Calculated properties

According to a mean-field microkinetic model on optB88-vdW//rev-vdW-DF2 (worse than guessing on published processes), the Rh(C<sub>2</sub>H<sub>4</sub>)<sub>2</sub>(acac)/purge/CH<sub>3</sub>CH(CH<sub>3</sub>)OH/purge cycle for thermal ALD of Rh on Rh(111) (doses: 10 Pa for 2 s then 100 Pa for 10 s, with 5 s purges, acac: acetylacetonate) (remark: this model missed its lab check; the model has no sink for the precursor's carbon, so any that stays limits growth; saturation is unsure, as dense layers rebuild the surface; no growth of Rh, with solid C favoured; that may be false, as this functional puts deposition too far uphill; not yet steady) has a net number of Rh atoms deposited per unit area per cycle at 100 °C of 0.0057 atoms/nm².